Calculated properties

- trigonal K₂IrAgH₆ in P3̄m1: r²SCAN CBM effective mass 0.69 mₑ
- orthorhombic ordered V₃Ga₀.₂₅Al₀.₇₅ in Pmmm: r²SCAN zz component of the Ga electric-field-gradient tensor in its principal axis system 0.26 ×10²¹ V/m², asymmetry parameter of the electric field gradient at Ga 0.21, Ga NQCC (absolute value) 1.07 MHz, maximum gallium nuclear quadrupole resonance (NQR) frequency 0.539 MHz
- monoclinic C₇H₁₂AgNO₃S in C2: r2SCAN+rVV10 shifted to the HSE06 gap photon energy hν at the 1 per micron onset of direct absorption 4.64 eV, calculated blueshift of the absorption onset from the bandgap 0.03 eV, photon energy hν at the 10 per micron onset of direct absorption 5.69 eV, direct contribution to the absorption coefficient at 589 nm 0.00 per μm, η_max of an ideal 0.5 μm thick solar cell (direct transitions only) 0.0 %
- orthorhombic Sc₆Ag₅Al in Cmmm: r²SCAN real part of the relative permittivity at 633 nm -1.8, absorptive part ε2 of the complex permittivity for 633 nm light 9.4